First-principles data

Formula  Symmetry  Case  Theory  Remark  Electron affinity [eV]  experimental value
ordered Mg₀.₅Cd₀.₅S₀.₅Se₀.₅  Pmn2₁, no. 31  (100)-oriented surface, 10.4 Å film  GGA-PBEsol  -  3.93  -
Sc₂CF₂  P3̄m1, no. 164  freestanding sheet, 4 layers  rVV10  -  4.12  -
scrutinyite (PbO₂)  -  (010)-oriented surface, 14.8 Å film  HSE12s  -  7.54  -
MgSnAt4  C2/m  sheet, 2 layers  HSE06+D3  -  3.34  -
Sc₂BiSbTe₆  Pm, no. 6  freestanding sheet, 1 layer  DFT-LDA  doubtful  3.77  -
MgZn₂Se₂Te  Imm2, no. 44  (100)-oriented surface, 6.2 Å film  r²SCAN  -  3.28  -
WTiO₄  P2₁2₁2, no. 18  (010)-oriented surface, 9.9 Å film  HSEsol  -  4.40  -
ordered In₀.₅Ga₀.₅P₀.₇₅As₀.₂₅  Cm, no. 8  (010)-oriented surface, 6.0 Å film  GGA-PBEsol  -  4.47  -
Y₂ScAlO₆  R3̄, no. 148  (112̄0)-oriented surface, 5.5 Å film  HSE  -  1.97  -
BaTa2O6  C2/m  (010) surface, 7.8 Å film  r²SCAN  -  2.17  -
Rb₂PdO₂  Immm, no. 71  (010)-oriented surface, 12.3 Å film  GGA-PBEsol  -  1.68  -
CaMnF₆  C2/m, no. 12  (010)-oriented surface, 14.3 Å film  DFT-LDA  -  6.49  -
Na4TlI5  Immm  (010) surface, 6.6 Å film  HSE  -  1.85  -
SrScAgTe₃  P2₁/m, no. 11  (100)-oriented surface, 16.2 Å film  MS2  -  4.53  -
shcherbinaite (V₂O₅)  -  (100)-oriented surface, 8.8 Å film  HISS  -  5.18  V2O5 (Pmmn): electron affinity = 6.46 eV
ZnWO₄  -  (001)-cut slab, about 8 Å thick ({101} on the underlying tetragonal axes)  GAM  -  4.85  -
PdAgF₄  P2₁/c, no. 14  (001)-oriented surface, 11.2 Å film  HSE  -  7.10  -
BNbO₄  F4̄3m, no. 216  (110)-oriented surface, 5.4 Å film  DFT-LDA  -  5.03  -
TiRuO₃  P2₁/m, no. 11  (100)-oriented surface, 10.4 Å film  PBEsol+U  -  5.20  -
Sr₂CuGaO₃S  P4/nmm, no. 129  (100)-oriented surface, 7.7 Å film  HSE  -  2.69  -
GeSi5  P21/m  (010) surface, 7.7 Å film, hydrogen-capped  r²SCAN  -  3.39  -
GeTe₂  C2/c, no. 15  (001)-oriented surface, 17.2 Å film  GGA-PBEsol  -  5.02  -
ordered Cd₀.₇₅Zn₀.₂₅Se₀.₇₅Te₀.₂₅  Cm, no. 8  (010)-oriented surface, 8.6 Å film  HISS  -  3.73  -
SrAg2GeS4  I222  (001) surface, 3.8 Å film  r²SCAN  -  3.48  -